Computed values

## Zn2Ni4La in I4/mmm, tetragonal, neutral Ni-on-Zn antisite, 28-atom cell, from the pure elements
BEEF-vdW results
remark: doubtful: it includes the strain energy of another functional's geometry
E_form: 0.23 eV

## Hf2ZrC3 in P-3m1, neutral Zr vacancy, 36-atom cell, from the pure elements
DFT (r2SCAN) results
E_form: 9.79 eV

## ordered Rb0.8K0.2I in Immm, orthorhombic, neutral K-on-Rb antisite (site 2 of 2), 30-atom cell, from the pure elements
DFT (PBEsol) results
E_form: 0.05 eV

## Sc4Y5Mg in P4/mmm, tetragonal, neutral Mg interstitial, 40-atom cell, from the pure elements
BEEF-vdW results
remark: doubtful: it includes the strain energy of another functional's geometry
E_form: 1.95 eV

## Pb3SSe2 in C2/c, monoclinic, neutral Se-on-Pb antisite (site 2 of 2), 36-atom cell, from the pure elements
SevenNet-0 (machine-learned potential) results
E_form: 1.72 eV

## Sc5Si2As in Fmmm, orthorhombic, neutral Sc-site vacancy (14-fold site), 32-atom cell, from the pure elements
TM results
remark: doubtful: it includes the strain energy of another functional's geometry
E_form: 1.65 eV

## ordered HgS0.5Se0.25Te0.25 in Pmm2, orthorhombic, neutral Hg-on-Te antisite, 32-atom cell, from the pure elements
PBEsol+D3(BJ) results
remark: doubtful: it includes the strain energy of another functional's geometry
E_form: 1.64 eV

## Mo4Ta3Ti in P4/mmm, tetragonal, neutral Ta-site vacancy (site 1 of 3), 32-atom cell, from the pure elements
DFT (r2SCAN) results
E_form: 4.28 eV

## ordered Ga0.75Al0.25N in Pmm2, orthorhombic, neutral Ga-site vacancy (site 1 of 2), 32-atom cell, from the pure elements
PET-OMat-S (machine-learned potential) results
E_form: 7.25 eV

## AlCoIrTa in P4mm, tetragonal, neutral Co-on-Ta antisite, 32-atom cell, from the pure elements
SevenNet-0 (machine-learned potential) results
E_form: 0.40 eV

## Zn8S3Se4Te in Pm, neutral Se interstitial, 32-atom cell, from the pure elements
TM results
remark: doubtful: it includes the strain energy of another functional's geometry
E_form: 2.04 eV

## Ge5Si2 in Imma, orthorhombic, neutral Si-site vacancy, 28-atom cell, Si-rich
WC results
remark: doubtful: a label or description may not fit the structure that was computed
E_form: 2.07 eV

## Sn3TiS5Se3 in P1, triclinic, neutral S-site vacancy (site 5 of 5), 24-atom cell, from the pure elements
r2SCAN+D3(BJ) results
E_form: 1.52 eV

## ordered Cd0.5Hg0.5C2N2S2 in P1, triclinic, neutral N-site vacancy, 28-atom cell, from the pure elements
DFT (r2SCAN) results
E_form: 2.66 eV

## Y5SnTe4 in I4/m, neutral Sn interstitial, 30-atom cell, from the pure elements
DFT (PBEsol) results
E_form: 3.47 eV

## ordered MgS0.5Te0.5 in R3m, rhombohedral, neutral S-site vacancy, 64-atom cell, from the pure elements
hybrid DFT (HSE06) results
remark: doubtful: it includes the strain energy of another functional's geometry
E_form: 4.50 eV